Calculated properties

| Crystal | Space group | Functional | Cell volume per atom [Å3/atom] |
|---|---|---|---|
| TlHf9TaO21 | P-1 | r2SCAN meta-GGA | 12.2 |
| ThMgAl44Si14 | P2 | r2SCAN meta-GGA | 16.1 |
| NiMnF8 | P2/c | r2SCAN+rVV10 | 10.8 |
| Na4CuCl5 | P3m1 | r2SCAN meta-GGA | 21.6 |
| NiHfS2 | P3m1 | r2SCAN meta-GGA | 16.7 |
| Mg2HgI6 | P-1 | HSE06 hybrid DFT | 50.9 |
| Mg2 P2 Sn1 Te1 | I-4m2 | r2SCAN+rVV10 | 27.2 |
| Ca3 Cu1 Li8 N12 P3 Sr3 | P2₁ | HSE06 hybrid DFT | 12.2 |
| Na1 O12 Sr5 Zn6 | Pmn2₁ | r2SCAN meta-GGA | 13.6 |
| As2 K1 O1 Ti2 | P4/mmm | r2SCAN meta-GGA | 20.2 |
| Ru1 Si1 Sr1 | P4/nmm | r2SCAN+rVV10 | 23.0 |
| In2Ga7AlAs10 | P1 | r2SCAN+rVV10 | 23.5 |